First-principles data

According to spin-polarized r2SCAN+rVV10 on geometries relaxed without spin, a zero-bias junction of FE Hf$_{0.5}$Zr$_{0.5}$O$_{2}$(001) (Pca2_1) with Ti-terminated TiC(111) on both sides (8 cation planes thick, ordered alloy, rock-salt TiC strained to fit the film, abrupt single-domain model, polarization counted from cubic fluorite, polarized from bottom to top, with one O moved from the film's outermost layer into the electrode at the bottom interface, one per 79 Å², neutral cell) (remark: the same calculation in r2SCAN+rVV10 missed its lab check; an electrode reconstructed; the defect may be spread over several sites; the film became distorted at an interface) has an energy to transfer that O atom into the electrode of 1.00 eV.
At the PBEsol level, Cl-on-Si substitution at the tetragonal-MoSi$_{2}$(110)/α-quartz-SiO$_{2}$(0001) coincidence interface, O-terminated on the SiO$_{2}$ side (1 solute per 1.59 nm², 9:7 surface unit cell match, twist angle 19°, SiO$_{2}$ strain 4.4% and 4%) (remark: the same calculation in r2SCAN missed its lab check; an idealized interface, with no sites tried inside the SiO2; the partner has distorted; the fracture surfaces are metastable; the conductor would break within itself first; the bare oxygen-rich face may have a lower form) shows a Rice-Wang strengthening energy per solute atom (positive = strengthening, negative = embrittling), solute remaining on the MoSi$_{2}$ surface of -2.25 eV.
According to r2SCAN on r2SCAN+rVV10 geometries, 2H-MoSe2 (P63/mmc) with Hf on 4.17% of the Mo sites (6.7×10²⁰ cm⁻³) (bulk layered crystal, periodic array of neutral dopants, at the undoped r2SCAN+rVV10 lattice, no spin-orbit coupling) (remark: the same calculation in HSE06 missed its lab check) has an optical effective mass of the undoped host at the same hole concentration in the rigid-band approximation of 1.00 m0 and an unscreened plasma frequency ħω_p (rigid-band model of the undoped host, same hole density) of 1.36 eV.
At the PBEsol on HSE06 geometries level, Si$_{\mathrm{Hf}}$-Ta$_{\mathrm{Hf}}$ in ordered Hf$_{0.5}$Zr$_{0.5}$O$_{2}$ in #7 (polar orthorhombic phase, Hf and Zr in alternate (001) planes, charge 0, spin 1/2, about C1 symmetry, nucleus: Zr with 7 O at 2.06 to 2.26 Å, 3.35 Å from the atom with the most spin) (remark: this charge is never the stable one) shows a spin density integrated over the atom's Voronoi cell of 0.044 electrons.
At the HSE06 level, S$_{\mathrm{O}}$-Zr$_{\mathrm{Hf}}$ in monoclinic hafnium oxide (q = -1, S = 1/2, 3-fold coordinated O site with a mean Hf–O distance of 2.08 Å, approximate C1 symmetry) shows a net spin magnetization summed over all Hf sites of 0.22 electrons, a net spin magnetization summed over all O sites of 0.28 electrons, a net spin magnetization summed over all S sites of 0.02 electrons and a net spin magnetization summed over all Zr sites of 0.48 electrons.
At the RPBE//rev-vdW-DF2 level, the surface reaction CH$_{2}$CHCC_ads → CHCHCC_ads + H_ads on single-crystal Rh(100) shows an E$_{TS}$ − E$_{IS}$, with the adsorbed reactant as initial state of 0.49 eV.
At the HSE06 level, an O atom (bonded to 2 Si at 1.61 Å with an angle of 158°; 2.6 Å from the defect's centre; 2.7 Å into the amorphous SiO2 from the interface) at interstitial H (charge -1; 3.1 Å into the amorphous SiO2 from the interface) in a stack of monoclinic HfO$_{2}$(001) slab supported on non-crystalline SiO$_{2}$ (remark: one small model of the interface) shows a ground-state IAO charge of O of -0.93 e.
At the r2SCAN+rVV10 level, layered hexagonal (held flat) BeO with Mg on 4.17% of the cation sites (stress-free, one quasi-random Be46Mg2O48 cell) shows a V per cation of 16.19 Å^3 and a c-to-a ratio of 1.870.
At the ωB97M-V//ωB97X-D3(BJ) level, the gas-phase protolysis Rh(EtCp)(cod) + HCOOH → Rh(HCOO)(cod) + EtCpH (EtCpH: 1-ethylcyclopentadiene, cod: 1,5-cyclooctadiene) (remark: this method missed its lab check on transition metals' reaction enthalpies) shows an enthalpy of reaction at 298 K of 71.5 kJ/mol, a reaction Gibbs energy Δ$_{r}$G at 100 °C and 1 bar of 63.5 kJ/mol, a reaction Gibbs energy Δ$_{r}$G at 200 °C and 1 bar of 61.1 kJ/mol, a reaction Gibbs energy Δ$_{r}$G at 300 °C and 1 bar of 58.8 kJ/mol and a reaction Gibbs energy Δ$_{r}$G at 400 °C and 1 bar of 56.6 kJ/mol.
According to RPBE on r2SCAN geometries, the point defect Bi$_{\mathrm{N}}$ in tungsten mononitride in #221 (chemical potentials bounded by the elemental phases or spontaneous vacancy formation, competing compounds not considered) (remark: not checked against measurements) has a solution energy of Bi under W-rich conditions, relative to bulk Bi of 8.44 eV and a solution energy of Bi under N-rich conditions, relative to bulk Bi of 8.91 eV.
At the optB88-vdW on rev-vdW-DF2 geometries level, an ordered monolayer of the amine C8H19N (R-NH2 → RNH2*, R = octyl) on bare rutile SnO2(110) (remark: not checked against measurements; sensitive to the slab's thickness; a small difference, which magnifies errors; at one density or more, not every molecule is bonded to the surface) shows a differential reaction energy per molecule from 3.11 to 4.66 molecules/nm² (negative = favorable) of -1.2 eV.
At the harmonic transition-state theory on RPBE//rev-vdW-DF2 level, the reaction Ru(C6H6)* + O* → Ru(cyclo[CCHCHCHCHCH])* + OH* on Ru(10-15) (remark: an adsorbate's ring lies on the surface, and has nearly left its metal) shows a log10 of the reverse rate constant in s⁻¹ at 300 °C, per site at unit coverages of 2.5.
According to r2SCAN, an In atom (neighbours O at 2.12, 2.20, 2.22, 2.26 and 2.44 Å; H at 1.81 Å; nearest metal Zn at 3.19 Å; 1.8 Å from the defect) at interstitial H (charge -1; as H on metal; nearest metals In at 1.8 Å, Zn at 2.2 Å, Zn at 2.5 Å, In at 2.7 Å and In at 3.0 Å) in a-InZnO (In:Zn = 2:1) (remark: such values missed their lab check, which had only other elements; a learned potential made the glass; usually not the lowest form at this charge; includes a lasting rearrangement of the glass) has a ¹¹⁵In NQCC (C_Q) of -304 MHz and an asymmetry parameter of the nuclear quadrupole interaction of 0.62.
According to TASK on r2SCAN geometries, heavily beryllium-doped SiGe (F-43m, 1.5×10²¹ dopant atoms/cm³ on 6.25% of the silicon sites) (chemically ordered alloy, periodic neutral impurities, r2SCAN lattice of the undoped host, spin-orbit coupling neglected) (remark: the same calculation in HSE06 missed its lab check) has an optical effective mass of the undoped host at the same hole concentration in the rigid-band approximation of 0.364 m0 and an unscreened plasma frequency ħω_p (rigid-band model of the undoped host, same hole density) of 3.33 eV.
At the r2SCAN on HSE06 geometries level, the point defect Ga$_{\mathrm{Ge}}$ in rutile germanium dioxide (charge 0, spin 1/2, about Cs symmetry, nucleus: Ge with 6 O at 1.83 to 2.00 Å, 2.0 Å from the atom with the most spin) shows a spin density integrated over the atom's Voronoi cell of -0.007 electrons.
According to harmonic transition-state theory on optB88-vdW//rev-vdW-DF2, Mo(C$_{6}$H$_{6}$)$_{2}$* splitting into Mo(C$_{6}$H$_{6}$)* and C$_{6}$H$_{6}$* on the (112) facet of tetragonal MoSi$_{2}$, Si-terminated, with 4.8 H per nm² preadsorbed (cell cross-section 1.65 nm^2) (remark: the same calculation in rev-vdW-DF2 missed its lab check on clean surfaces' barriers; the path may rise further; only an estimate, as no saddle converged; may be too fast, as any rise to the separated fragments isn't counted) has a log10 of the forward rate constant in s⁻¹ at 200 °C of -7.4, a log10 of the forward rate constant in s⁻¹ at 300 °C of -4.0, a log10 of the forward rate constant in s⁻¹ at 400 °C of -1.5 and a log10(s$_{r}$) at 300 °C, with s$_{r}$ the reactive sticking coefficient without blocking by the layer of -10.2.